Computed values

GaMg5Pt6 in Immm by r²SCAN -> shear elastic modulus 71.9 GPa, Young's modulus of elasticity 186 GPa, Poisson's ratio 0.29, density ρ 12.3 g cm⁻³, bulk modulus (K) 148 GPa, universal anisotropy index A^U 0.45
BiCa2Pd5 in I4mm by r²SCAN -> shear elastic modulus 17.7 GPa, Young's modulus of elasticity 49.6 GPa, Poisson's ratio 0.40, density ρ 9.00 g cm⁻³, bulk modulus (K) 79.4 GPa, universal anisotropy index A^U 0.97
ZnMnTi(PO4)3 in Cc by r2SCAN+U -> shear elastic modulus 36.3 GPa, Young's modulus of elasticity 100 GPa, Poisson's ratio 0.38, density ρ 3.47 g cm⁻³, bulk modulus (K) 135 GPa, universal anisotropy index A^U 2.5
HfPtSi in Pnma by r²SCAN -> shear elastic modulus 110 GPa, Young's modulus of elasticity 281 GPa, Poisson's ratio 0.27, density ρ 13.9 g cm⁻³, bulk modulus (K) 205 GPa, universal anisotropy index A^U 0.12
CaYCu2Sn2 in P-3m1 by r²SCAN -> shear elastic modulus 38.9 GPa, Young's modulus of elasticity 96.3 GPa, Poisson's ratio 0.24, density ρ 6.07 g cm⁻³, bulk modulus (K) 56.7 GPa, universal anisotropy index A^U 0.90
La2P4Pt3Ru in P-4m2 by r²SCAN -> shear elastic modulus 62.9 GPa, Young's modulus of elasticity 166 GPa, Poisson's ratio 0.32, density ρ 10.2 g cm⁻³, bulk modulus (K) 154 GPa, universal anisotropy index A^U 0.31
FeAgAl2 in P4/mmm by r²SCAN -> shear elastic modulus 63.5 GPa, Young's modulus of elasticity 162 GPa, Poisson's ratio 0.27, density ρ 6.46 g cm⁻³, bulk modulus (K) 119 GPa, universal anisotropy index A^U 1.7
Ag3Ca4Mg in P4/mmm by r²SCAN -> shear elastic modulus 12.3 GPa, Young's modulus of elasticity 33.0 GPa, Poisson's ratio 0.34, density ρ 4.00 g cm⁻³, bulk modulus (K) 35.2 GPa, universal anisotropy index A^U 0.14
V2CuGa in P4/mmm by r²SCAN -> shear elastic modulus 59.6 GPa, Young's modulus of elasticity 157 GPa, Poisson's ratio 0.32, density ρ 7.32 g cm⁻³, bulk modulus (K) 141 GPa, universal anisotropy index A^U 7.7
Al4FeSc2Si2 in I4/mmm by r²SCAN -> shear elastic modulus 64.7 GPa, Young's modulus of elasticity 161 GPa, Poisson's ratio 0.24, density ρ 3.44 g cm⁻³, bulk modulus (K) 103 GPa, universal anisotropy index A^U 0.05
Bi4O15SrTi4 in Cmc21 by r²SCAN -> shear elastic modulus 56.0 GPa, Young's modulus of elasticity 138 GPa, Poisson's ratio 0.24, density ρ 7.34 g cm⁻³, bulk modulus (K) 86.3 GPa, universal anisotropy index A^U 0.90; vs experiment: density = 7.4456 g/cm³ (orthorhombic, four-layer bismuth layer structure, ceramic, X-ray density, X-ray diffraction)
GaLa2Rh3 in R-3m by r²SCAN -> shear elastic modulus 41.2 GPa, Young's modulus of elasticity 111 GPa, Poisson's ratio 0.35, density ρ 9.53 g cm⁻³, bulk modulus (K) 118 GPa, universal anisotropy index A^U 1.3
ZnFeGe2O6 in C2/c by r2SCAN+U -> shear elastic modulus 50.7 GPa, Young's modulus of elasticity 132 GPa, Poisson's ratio 0.30, density ρ 5.32 g cm⁻³, bulk modulus (K) 97.6 GPa, universal anisotropy index A^U 1.2
As4HfNi4TiZr in Pm by r²SCAN -> shear elastic modulus 74.0 GPa, Young's modulus of elasticity 190 GPa, Poisson's ratio 0.29, density ρ 8.35 g cm⁻³, bulk modulus (K) 148 GPa, universal anisotropy index A^U 0.09
CaMg17Y in R3m by r²SCAN -> shear elastic modulus 27.5 GPa, Young's modulus of elasticity 66.5 GPa, Poisson's ratio 0.21, density ρ 1.94 g cm⁻³, bulk modulus (K) 38.3 GPa, universal anisotropy index A^U 0.07
LaNRh in P42/mmc by r²SCAN -> shear elastic modulus 46.3 GPa, Young's modulus of elasticity 125 GPa, Poisson's ratio 0.35, density ρ 7.87 g cm⁻³, bulk modulus (K) 135 GPa, universal anisotropy index A^U 2.0
CaTl3 in Pm-3m by r²SCAN -> shear elastic modulus 15.3 GPa, Young's modulus of elasticity 40.3 GPa, Poisson's ratio 0.32, density ρ 9.66 g cm⁻³, bulk modulus (K) 37.0 GPa, universal anisotropy index A^U 0.09
YSc2Ni3 in P4/mmm by r²SCAN -> shear elastic modulus 43.1 GPa, Young's modulus of elasticity 114 GPa, Poisson's ratio 0.32, density ρ 5.88 g cm⁻³, bulk modulus (K) 106 GPa, universal anisotropy index A^U 0.03
Bi2Sn2Y5 in Cmce by r2SCAN+rVV10 -> shear elastic modulus 32.9 GPa, Young's modulus of elasticity 83.9 GPa, Poisson's ratio 0.27, density ρ 7.01 g cm⁻³, bulk modulus (K) 61.8 GPa, universal anisotropy index A^U 0.69
Ga4Sc3Zn4 in Immm by r²SCAN -> shear elastic modulus 51.3 GPa, Young's modulus of elasticity 129 GPa, Poisson's ratio 0.26, density ρ 6.03 g cm⁻³, bulk modulus (K) 86.4 GPa, universal anisotropy index A^U 1.1
Na2LiAu3 in P63/mmc by r²SCAN -> shear elastic modulus 24.2 GPa, Young's modulus of elasticity 63.6 GPa, Poisson's ratio 0.31, density ρ 9.28 g cm⁻³, bulk modulus (K) 53.7 GPa, universal anisotropy index A^U 0.91
AuCrPd2 in P4/mmm by r²SCAN -> shear elastic modulus 57.9 GPa, Young's modulus of elasticity 155 GPa, Poisson's ratio 0.34, density ρ 12.4 g cm⁻³, bulk modulus (K) 159 GPa, universal anisotropy index A^U 0.76
NiS3SrTi in P21/m by r²SCAN -> shear elastic modulus 42.5 GPa, Young's modulus of elasticity 107 GPa, Poisson's ratio 0.25, density ρ 4.25 g cm⁻³, bulk modulus (K) 71.3 GPa, universal anisotropy index A^U 0.82
NRe2Zr4 in Fd-3m by r²SCAN -> shear elastic modulus 82.9 GPa, Young's modulus of elasticity 218 GPa, Poisson's ratio 0.31, density ρ 10.4 g cm⁻³, bulk modulus (K) 194 GPa, universal anisotropy index A^U 0.00
As2O6TiZn in Cm by r²SCAN -> shear elastic modulus 26.9 GPa, Young's modulus of elasticity 71.7 GPa, Poisson's ratio 0.33, density ρ 4.37 g cm⁻³, bulk modulus (K) 55.1 GPa, universal anisotropy index A^U 3.2
Hg2Ta2O7 in Fd-3m by r²SCAN -> shear elastic modulus 82.3 GPa, Young's modulus of elasticity 214 GPa, Poisson's ratio 0.30, density ρ 10.1 g cm⁻³, bulk modulus (K) 177 GPa, universal anisotropy index A^U 0.04
Cs2O12W3Zr in C2 by r²SCAN -> shear elastic modulus 51.9 GPa, Young's modulus of elasticity 131 GPa, Poisson's ratio 0.26, density ρ 6.32 g cm⁻³, bulk modulus (K) 91.2 GPa, universal anisotropy index A^U 0.74
Ti6Co5Rh in Immm by r²SCAN -> shear elastic modulus 84.9 GPa, Young's modulus of elasticity 218 GPa, Poisson's ratio 0.28, density ρ 6.96 g cm⁻³, bulk modulus (K) 168 GPa, universal anisotropy index A^U 0.01
Y2Se in Cmcm by r2SCAN+rVV10 -> shear elastic modulus 39.0 GPa, Young's modulus of elasticity 97.0 GPa, Poisson's ratio 0.24, density ρ 5.15 g cm⁻³, bulk modulus (K) 63.1 GPa, universal anisotropy index A^U 0.30
IrLa4Mg in F-43m by r²SCAN -> shear elastic modulus 18.3 GPa, Young's modulus of elasticity 48.6 GPa, Poisson's ratio 0.33, density ρ 6.85 g cm⁻³, bulk modulus (K) 47.2 GPa, universal anisotropy index A^U 0.12
SSe3Ta2 in P-6m2 by r2SCAN+rVV10 -> shear elastic modulus 28.6 GPa, Young's modulus of elasticity 72.0 GPa, Poisson's ratio 0.26, density ρ 8.05 g cm⁻³, bulk modulus (K) 39.0 GPa, universal anisotropy index A^U 5.7
AgCuSr2 in Amm2 by r²SCAN -> shear elastic modulus 15.2 GPa, Young's modulus of elasticity 39.0 GPa, Poisson's ratio 0.28, density ρ 4.80 g cm⁻³, bulk modulus (K) 29.5 GPa, universal anisotropy index A^U 0.36